## K2NiF4-type Ca2SiO4 in I4/mmm
B3LYP results
theoretical band gap: 6.52 eV

## Pb2GeS3 in Amm2, on the lattice of Pb2SnS3
DFT-r2SCAN results
remark: doubtful
hole mass (harmonic mean over directions): 0.522 m_e

## CaAuGa6 in P4/mmm
DFT-r2SCAN results
theoretical band gap: 0.00 eV

## Te2SeSO8 in Cm, -1.6% uniaxial strain along [100]
DFT-HSE06 results
longest distance from O to its first shell of neighbours: 2.033 Å
mean transverse strain: 0.094 %

## TaTi2Si2C5 in P3m1
DFT-PBEsol results
remark: without LO-TO splitting
highest zone-center phonon: 773 cm-1

## YPd2Pb2 in I4/mmm
PET-MAD-S 1.6 (machine-learned potential) results
remark: doubtful: it relaxed to a cell whose proportions differ from the given one's by over 8%; without LO-TO splitting
highest zone-center phonon: 165 cm-1

## V3Ru2 in P4/mmm, -2% biaxial strain in the (110) plane
MVS results
density of states within about 0.2 eV of the Fermi level: 1.042 states/eV per atom

## K4CuAgSbBi in Cm, +1.5% uniaxial strain along [001]
GW (G₀W₀@r²SCAN) results
theoretical smallest direct gap: 1.938 eV

## perovskite KNiF3 in Pm-3m
DFT-PBEsol results
volume: 12.6 Å³/atom

## Cr3Ni in Pm-3n
DFT-PBEsol results
volume: 11.0 Å³/atom

## Zr2Co3Ni in R-3m, +0.75% biaxial strain in the (10-10) plane
DFT-r2SCAN results
density of states within about 0.2 eV of the Fermi level: 1.241 states/eV per atom
energy relative to the unstrained cell: 1.704 meV/atom
mean in-plane stress, positive in tension: 2.568 GPa

## NaBaLaBr6 in P3
DFT-HSE06 results
density: 4.649 g/cm³
mean distance to the nearest neighbour: 3.119 Å
lattice constant a: 8.181 Å
lattice constant c: 4.799 Å
mean distance from the Ba site to its 9 nearest neighbours: 3.332 Å